First-principles data

Task: estimate the rev-vdW-DF2 result for the surface step HF_ads → F_ads + H_ads on tetragonal WSi2(112) (Si-terminated) with 12.1 F per nm² preadsorbed (1.24 nm² cell) (remark: the layer has a lower arrangement that the search missed; the surface itself rearranges; the layer rearranges into a lower form than its reference; the search may have missed a lower arrangement of the layer; may include a further rebuilding of the surface; the saddle is mainly another motion than the bond's breaking).
Answer: dTS(F-H), breaking bond 0.97 Å, magnitude of the imaginary frequency at the transition state in the rigid-slab approximation 187 1/cm, q_ads(TS), net Bader charge -0.05 e and ZPE correction to Ea,fwd -0.03 eV